Calculated properties

Crystal, System, Theory, Remark, Result
amorphous titanium niobium tantalum oxide (Ti0.63Nb0.3Ta0.07O2.185), -, r2SCAN+rVV10, a learned potential made the glass; this method failed its lab check; its conductivities tend to be low, Allen-Feldman thermal conductivity (600 K) 1.24 W/(m K)
a-Ta-Hf-O (cation ratio Ta:Hf = 91:9), -, r2SCAN+rVV10, a learned potential made the glass, mean Born charge (Hf) 5.31 e; mean Born charge (O) -2.48 e; mean Born charge (Ta) 6.14 e
a-Si34.3Sc1.8O49.2N14.7, -, r²SCAN, a learned potential made the glass, calculated gap with tail states 3.395 eV
a-Ta-Hf-Si-O (cation ratio Ta:Hf:Si = 80:13:7), -, r2SCAN+rVV10, a learned potential made the glass; this method failed its lab check; its conductivities tend to be low, Allen-Feldman thermal conductivity at 300 K 0.670 W/(m K); thermal diffusivity at 300 K 0.304 mm²/s
"Ti-Ca-Si-W metallic glass (24 at.% Ca, 12 at.% Si and 6 at.% W, balance Ti)", -, r²SCAN, a learned potential made the glass; the alloy has partly unmixed, density 3.91 g/cm³
a-Si16Al15.1La9.8O38.4N20.7, -, a learned potential, -, density 3.940 g/cm³; number density 75.919 atoms/nm³; mean coordination of the cations 4.836
amorphous Zr48La26Si14Ti12 oxide, -, r2SCAN+rVV10, a learned potential made the glass, harmonic heat capacity (100 K) 0.185 J/(g K); harmonic heat capacity (150 K) 0.281 J/(g K); harmonic heat capacity (200 K) 0.354 J/(g K); harmonic heat capacity (250 K) 0.409 J/(g K); harmonic heat capacity (300 K) 0.449 J/(g K); harmonic heat capacity (400 K) 0.501 J/(g K)
amorphous aluminum silicon oxide (Al0.58Si0.42O1.71), -, r2SCAN+rVV10, a learned potential made the glass, density 2.762 g/cm³; Young's modulus 112.987 GPa; mean coordination of the cations 4.335; mean bond length 1.739 Å; formation energy -3.067 eV/atom
amorphous zinc aluminum silicon tin oxide (Zn0.65Al0.14Si0.13Sn0.08O1.28), -, r2SCAN+rVV10, a learned potential made the glass, mean Born charge (Al) 2.72 e; mean Born charge (O) -1.94 e; mean Born charge (Si) 3.22 e; mean Born charge (Sn) 3.81 e; mean Born charge (Zn) 2.12 e
amorphous hafnium niobium silicon oxide (Hf0.61Nb0.34Si0.05O2.17), -, r2SCAN+rVV10, a learned potential made the glass, electronic dielectric constant 4.35; static dielectric constant 19.6
amorphous tantalum niobium yttrium oxide (Ta0.6Nb0.3Y0.1O2.4), -, r2SCAN+rVV10, a learned potential made the glass, Cahill-Pohl minimum thermal conductivity at 300 K 0.74 W/(m K); Cahill-Pohl minimum thermal conductivity at high temperature 0.79 W/(m K); longitudinal speed of sound 3.99 km/s; transverse speed of sound 2.17 km/s
amorphous Sb17Ge15Te47S21, -, r2SCAN+rVV10, a learned potential made the glass; this method failed its lab check; its conductivities tend to be low, Allen-Feldman thermal conductivity (600 K) 0.134 W/(m K)
a-La2Hf2O7, point defect Cu(i), HSE06, this method failed its lab check; a learned potential made the glass, standard deviation over sites of the transition level above valence band (+3/+2) 0.45 eV; standard deviation over sites of the transition level above valence band (+2/+1) 0.26 eV; standard deviation over sites of the transition level above valence band (+1/0) 0.37 eV; standard deviation over sites of the transition level above valence band (0/-1) 0.25 eV; standard deviation over sites of the transition level above valence band (+1/-1) 0.29 eV
a-Al2MgO4, "point defect v(O), site-averaged", HSE06, this method failed its lab check; a learned potential made the glass, transition level above valence band (0/-2) 5.25 eV; transition level below conduction band (0/-2) -0.08 eV
"a-Ti-N-Zr-Y (19 at.% N, 14 at.% Zr and 12 at.% Y, balance Ti)", -, r²SCAN, a learned potential made the glass; some cells are partly ordered, harmonic heat capacity (100 K) 0.233 J/(g K); harmonic heat capacity (150 K) 0.315 J/(g K); harmonic heat capacity (200 K) 0.364 J/(g K); harmonic heat capacity (250 K) 0.395 J/(g K); harmonic heat capacity (300 K) 0.415 J/(g K); harmonic heat capacity (400 K) 0.439 J/(g K)
amorphous aluminum sodium silicon oxide (Al0.64Na0.26Si0.1O1.29), -, r2SCAN+rVV10, a learned potential made the glass; this method failed its lab check; its conductivities tend to be low, Allen-Feldman thermal conductivity at 300 K 1.09 W/(m K); thermal diffusivity at 300 K 0.482 mm²/s